## amorphous-phase Ga2O3, Ga atom (bonded to 5 O; 2.96 Å from the defect) at an O vacancy (charge +2; the missing O was bonded to 3 Ga; nearest metals Ga at 2.4 Å, Ga at 2.4 Å, Ga at 3.0 Å, Ga at 3.2 Å and Ga at 3.5 Å)
r2SCAN results
remark: such values missed their lab check; a learned potential made the glass; includes a lasting rearrangement of the glass
quadrupole coupling C_Q of ⁷¹Ga: 37.8 MHz
field-gradient asymmetry η: 0.17

## a-InGaZnO4 cooled at a rate of 3 × 10¹² K/s, Ga atom (bonded to 4 O at 1.80 to 1.87 Å), non-defective cell, melt-quench realization 3
LAK on r²SCAN geometries results
remark: such values missed their lab check; a learned potential made the glass; the sign means little, as η is near 1
quadrupole coupling C_Q of ⁷¹Ga: -12.7 MHz

## a-In–Ga–Zn–O with cation ratio In:Ga:Zn = 1:3:2, Ga atom (bonded to 5 O; 3.79 Å from the defect) at an O vacancy (charge 0; the missing O was bonded to 1 In, 1 Ga and 2 Zn; nearest metals Ga at 1.5 Å, Zn at 1.5 Å, Zn at 2.3 Å, In at 2.7 Å and Ga at 3.4 Å)
r2SCAN results
remark: such values missed their lab check; a learned potential made the glass
quadrupole coupling C_Q of ⁷¹Ga: -8.5 MHz
field-gradient asymmetry η: 0.79

## amorphous In-Ga-Zn oxide (In:Ga:Zn = 2:1:2), Ga atom (with a share of the trapped electrons; neighbours O at 1.91, 1.99 and 2.05 Å; nearest metal In at 3.09 Å; 1.56 Å from the defect) at an O vacancy holding one H (charge -1; as H on metal; the missing O was bonded to 3 In and 1 Ga; nearest metals Ga at 1.6 Å, In at 2.2 Å, In at 2.4 Å, In at 2.5 Å and Ga at 3.4 Å)
r2SCAN results
remark: such values missed their lab check; a learned potential made the glass; the structure isn't a minimum in HSE06; it may ionize in a larger cell; metals trap two of the electrons, and in HSE06 such forms are almost never as stable as charge +1
quadrupole coupling C_Q of ⁷¹Ga: -24.5 MHz
field-gradient asymmetry η: 0.41